crystal & case & functional & remark & E_a(molecular desorption, 250 °C) in the Arrhenius rate law [eV] & log10 of the rate coefficient for molecular desorption in s⁻¹ at 150 °C & log10 of the rate coefficient for molecular desorption in s⁻¹ at 250 °C & log10 of the rate coefficient for molecular desorption in s⁻¹ at 350 °C \\
\hline
OH-terminated amorphous SiO2 (4.1 OH nm⁻²) & RuO4 adsorbed on a full inhibitor layer of butyl(dimethylamino)dimethylsilane (bound by SiMe2(nBu)(NMe2) + H* → SiC6H15* + C2H7N; 2.1 per nm²), supercell area of 1.45 nm² & transition-state theory on HSE06-D3(BJ)//r²SCAN+rVV10 & not checked against measurements; one patch of a glass that a learned potential made; the slab has a lower form; with estimated vibrations & 0.52 & 9.2 & 10.4 & 11.2 \\